## monoclinic LiMnNaO3 in C2/m, no. 12
r2SCAN+U results
distance to the next valence band of its spin: 0.00 eV